Computed values

- HfO₂ in the tetragonal P42/nmc structure with Ca replacing 3.12% of the cations, charge-balanced by vacancies on 1.56% of the O sites, clamped to the polar phase's (111) plane at +2% biaxial strain, in its own lowest orientation, one quasi-random Hf31CaO63 cell: DFT (PBEsol) (remark: not checked against measurements; the tetragonal cell is distorted, and is tetragonal only on average) shortest edge length of the pseudo-cubic unit cell 5.083 Å, intermediate axis length of the pseudocubic unit cell 5.100 Å, longest pseudocubic axis 5.193 Å
- ZrO₂ in the tetragonal P42/nmc structure with Sr replacing 9.38% of the cations, charge-balanced by vacancies on 4.69% of the O sites, stress-free, one quasi-random Zr29Sr3O61 cell: r2SCAN+rVV10 (remark: not checked against measurements; the tetragonal cell is distorted, and is tetragonal only on average; nearer to cubic than to tetragonal) shortest edge length of the pseudo-cubic unit cell 5.141 Å, intermediate axis length of the pseudocubic unit cell 5.156 Å, longest pseudocubic axis 5.166 Å
- (La, Ta) co-doped monoclinic ZrO₂ (P21/c) with 6.25% La and 6.25% Ta on the cation sites, stress-free, one quasi-random Zr28La2Ta2O64 cell: hybrid DFT (HSE06) (remark: not checked against measurements) shortest edge length of the pseudo-cubic unit cell 5.182 Å, intermediate axis length of the pseudocubic unit cell 5.216 Å, longest pseudocubic axis 5.362 Å
- antipolar orthorhombic (Pbca) Hf0.5Zr0.5O2 with Y on 6.25% of the cation sites and compensating vacancies on 1.56% of the O sites, clamped to the polar phase's (111) plane at +3% biaxial strain, in its own lowest orientation, one quasi-random Hf15Zr15Y2O63 cell: DFT (PBEsol) (remark: not checked against measurements) shortest edge length of the pseudo-cubic unit cell 5.100 Å, intermediate axis length of the pseudocubic unit cell 5.143 Å, longest pseudocubic axis 5.295 Å
- m-ZrO₂ (P21/c) with Ce on 6.25% of cation sites, arranged so the dopants fill neighbouring cation planes in turn, the planes normal to the polar phase's b axis, stress-free, Zr30Ce2O64 cell: DFT (LDA) shortest edge length of the pseudo-cubic unit cell 5.113 Å, intermediate axis length of the pseudocubic unit cell 5.202 Å, longest pseudocubic axis 5.253 Å
- ZrO₂ in the tetragonal P42/nmc structure with In replacing 6.25% of the cations, charge-balanced by vacancies on 1.56% of the O sites, clamped to the polar phase's (111) plane at +2% biaxial strain, in its own lowest orientation, one quasi-random Zr30In2O63 cell: r2SCAN+rVV10 (remark: not checked against measurements; the tetragonal cell is distorted, and is tetragonal only on average) shortest edge length of the pseudo-cubic unit cell 5.122 Å, intermediate axis length of the pseudocubic unit cell 5.123 Å, longest pseudocubic axis 5.246 Å
- tetragonal (P42/nmc) Hf0.5Zr0.5O2, clamped to the polar phase's (011) plane at -2% biaxial strain, in its own lowest orientation, one quasi-random Hf16Zr16O64 cell: DFT (r2SCAN) (remark: not checked against measurements; the tetragonal cell is distorted, and is tetragonal only on average) shortest edge length of the pseudo-cubic unit cell 5.130 Å, intermediate axis length of the pseudocubic unit cell 5.130 Å, longest pseudocubic axis 5.161 Å
- Hf₀.₅Zr₀.₅O₂:Ge (Pca2₁, Ge on 6.25% of cation sites), clamped to the polar phase's (111) plane at +1% biaxial strain, in its own lowest orientation, one quasi-random Hf15Zr15Ge2O64 cell: DFT (r2SCAN) (remark: not checked against measurements) shortest edge length of the pseudo-cubic unit cell 5.040 Å, intermediate axis length of the pseudocubic unit cell 5.074 Å, longest pseudocubic axis 5.333 Å
- (Lu, Ta) co-doped monoclinic Hf₀.₅Zr₀.₅O₂ (P21/c) with 12.5% Lu and 12.5% Ta on the cation sites, stress-free, one quasi-random Hf12Zr12Lu4Ta4O64 cell: DFT (r2SCAN) (remark: not checked against measurements) shortest edge length of the pseudo-cubic unit cell 5.133 Å, intermediate axis length of the pseudocubic unit cell 5.207 Å, longest pseudocubic axis 5.310 Å
- antipolar orthorhombic (Pbca) ZrO2 with Sm on 18.8% of the cation sites and compensating vacancies on 4.69% of the O sites, stress-free, one quasi-random Zr26Sm6O61 cell: r2SCAN+rVV10 (remark: not checked against measurements; a more distorted form of the stress-free antipolar phase is lower) shortest edge length of the pseudo-cubic unit cell 5.133 Å, intermediate axis length of the pseudocubic unit cell 5.166 Å, longest pseudocubic axis 5.290 Å
- P21/c monoclinic ZrO₂ with 3.12% Ga and 3.12% Sc cation-site substitution and 1.56% compensating O-site vacancies, stress-free, one quasi-random Zr30GaScO63 cell: hybrid DFT (HSE06) (remark: not checked against measurements) shortest edge length of the pseudo-cubic unit cell 5.151 Å, intermediate axis length of the pseudocubic unit cell 5.186 Å, longest pseudocubic axis 5.306 Å
- antipolar Pbca-HfO₂ with 12.5% of the host cations replaced by titanium, stress-free, one quasi-random Hf28Ti4O64 cell: r2SCAN+rVV10 (remark: not checked against measurements) shortest edge length of the pseudo-cubic unit cell 4.953 Å, intermediate axis length of the pseudocubic unit cell 5.019 Å, longest pseudocubic axis 5.187 Å
- tetragonal (P42/nmc) HfO₂ supercell with 12.5 Y atoms per 100 cation sites and 3.12 compensating vacancies per 100 O sites, with the dopants filling consecutive cation planes stacked along [001] of the polar phase, stress-free, Hf28Y4O62 cell: DFT (LDA) (remark: not checked against measurements; the tetragonal cell is distorted, and is tetragonal only on average) shortest edge length of the pseudo-cubic unit cell 5.053 Å, intermediate axis length of the pseudocubic unit cell 5.066 Å, longest pseudocubic axis 5.069 Å
- tetragonal (P42/nmc) ZrO2 with Ti on 12.5% of the cation sites, clamped to the polar phase's (001) plane at 0% biaxial strain, in its own lowest orientation, one quasi-random Zr28Ti4O64 cell: r2SCAN+rVV10 (remark: not checked against measurements; the tetragonal cell is distorted, and is tetragonal only on average) shortest edge length of the pseudo-cubic unit cell 5.017 Å, intermediate axis length of the pseudocubic unit cell 5.074 Å, longest pseudocubic axis 5.260 Å
- lanthanum and phosphorus co-doped tetragonal-phase HfO₂ (P42/nmc), at 9.38% and 9.38% of cation sites, respectively, stress-free, one quasi-random Hf26La3P3O64 cell: r2SCAN+rVV10 (remark: not checked against measurements; the tetragonal cell is distorted, and is tetragonal only on average) shortest edge length of the pseudo-cubic unit cell 5.125 Å, intermediate axis length of the pseudocubic unit cell 5.132 Å, longest pseudocubic axis 5.204 Å
- monoclinic (P21/c) Hf0.5Zr0.5O2 with Ge on 3.12% of the cation sites and uncompensated vacancies on 1.56% of the O sites, stress-free, one quasi-random Zr16Hf15GeO63 cell: DFT (PBEsol) (remark: not checked against measurements) shortest edge length of the pseudo-cubic unit cell 5.109 Å, intermediate axis length of the pseudocubic unit cell 5.202 Å, longest pseudocubic axis 5.288 Å